Simulation summary

chalcopyrite BeGeN2 by TASK → calculated excess of the least direct gap over the band gap in TASK 0.06 eV